Calculated properties

ZnTa2O6 (C2/m), at p = 20 GPa
functional: PBEsol
longest distance from Zn to its first shell of neighbours: 1.840 Å
change in volume: -12.78 %